compound, symmetry, case, method, result
Al3In2N5, R-3m, -, PBEsol, ρ 6.325 g/cm3; average nearest-neighbor distance 2.129 Å; unit-cell parameter a 3.031 Å; lattice parameter c 37.66 Å; ⟨d⟩ from the Al site to its 6 NNs 2.088 Å
rhombohedral Ag2Br3, "R-3c, rhombohedral", -, GFN1-xTB (tight binding), V/N 27.3 A^3/atom
monoclinic HfSSe, "P2/m, monoclinic", "uniaxial ε_[001] = +1%, ε_⊥ = 0", PET-OMat-S+D3(BJ) (machine-learned potential), ΔE vs. the undeformed cell 0.939 meV per atom; uniaxial stress (tension positive) 1.307 GPa
rhombohedral CdHfO3 (cadmium hafnate), "R3c, rhombohedral", -, SevenNet-0 (machine-learned potential), ΔE_f -2.56 eV/atom